Task: estimate the MACE-MPA-0 (machine-learned potential) result for GePt2SiTa2 (space group Pm, no. 6).
Answer: G_VRH 49.81 GPa, aggregate Young's modulus Y (VRH) 135.4 GPa, Hill-averaged Poisson ratio 0.359, longitudinal acoustic velocity (polycrystalline average) 3.948 km/s, polycrystalline transverse sound velocity 1.851 km/s and θD^el 245.0 K

Task: estimate the PET-OMAD-S (machine-learned potential) result for HfMoNb (space group P3m1, no. 156).
Answer: G_VRH 46.05 GPa, aggregate Young's modulus Y (VRH) 125.5 GPa, E − E(P4/nmm) 43.26 meV/atom, Hill-averaged Poisson ratio 0.362, longitudinal acoustic velocity (polycrystalline average) 4.310 km/s and polycrystalline transverse sound velocity 2.004 km/s

Q: What does PET-MAD-S 1.6 (machine-learned potential) give for B2GaGeHf4 (space group P-6m2, no. 187)?
A: The G_VRH is 74.23 GPa, the aggregate Young's modulus Y (VRH) is 184.1 GPa, the elastic constant C11 is 195.1 GPa, the elastic constant C12 is 68.66 GPa, the elastic constant C13 is 81.32 GPa and the elastic constant C33 is 210.3 GPa.

Task: estimate the SevenNet-l3i5 (machine-learned potential) result for ClHOSr (space group C2/m, no. 12).
Answer: G_VRH 10.06 GPa, aggregate Young's modulus Y (VRH) 26.94 GPa, Hill-averaged Poisson ratio 0.339, longitudinal acoustic velocity (polycrystalline average) 3.731 km/s, polycrystalline transverse sound velocity 1.843 km/s and θD^el 228.4 K

Q: What does PET-OMAD-S (machine-learned potential) give for wurtz-stannite Ag2CdS4Si?
A: The G_VRH is 16.95 GPa, the aggregate Young's modulus Y (VRH) is 46.66 GPa, the Hill-averaged Poisson ratio is 0.376, the longitudinal acoustic velocity (polycrystalline average) is 4.273 km/s, the polycrystalline transverse sound velocity is 1.905 km/s and the θD^el is 230.0 K.

Q: What does MACE-MPA-0 (machine-learned potential) give for Mo5TaTi (space group Fmm2, no. 42)?
A: The G_VRH is 86.08 GPa, the aggregate Young's modulus Y (VRH) is 232.2 GPa, the Hill-averaged Poisson ratio is 0.349, the longitudinal acoustic velocity (polycrystalline average) is 5.963 km/s, the polycrystalline transverse sound velocity is 2.875 km/s and the θD^el is 380.7 K.

Task: estimate the SevenNet-0 (machine-learned potential) result for C2CdFeO6 (space group R-3, no. 148).
Answer: G_VRH 27.71 GPa, aggregate Young's modulus Y (VRH) 75.19 GPa, elastic constant C11 160.0 GPa, elastic constant C12 91.58 GPa, elastic constant C13 61.59 GPa and elastic constant C33 90.66 GPa

Q: What does PET-OMat-S (machine-learned potential) give for AuCu3-type Ir3U?
A: The G_VRH is 133.9 GPa, the aggregate Young's modulus Y (VRH) is 342.9 GPa, the elastic constant C11 is 416.2 GPa, the elastic constant C12 is 181.6 GPa, the elastic constant C44 is 146.4 GPa and the Hill-averaged Poisson ratio is 0.280.